First-principles data

Calculations on the aqueous species B(C6H4O2)(OH)2⁻ (tetrahedral, singlet, ligand bound by 2 phenolic O; ligand, in any protonation state: catecholate) with B3LYP-D4/C-PCM with no outer waters yield a shortest bond length from B to the ligand's phenolic O of 1.516 Å, a longest bond length from B to the ligand's phenolic O of 1.531 Å and a bond distance between boron and the hydroxyl oxygen of 1.448 angstrom.